Simulation summary

Pb$_{3}$Si$_{5}$ (Amm2, no. 38); PBEsol; mean atomic volume 26.5 Å³ per atom
Zr$_{2}$InB (P6$_{3}$/mmc, no. 194), with the lattice vectors of Zr$_{2}$InC; PBEsol; computed band gap E$_{g}$ 0.00 eV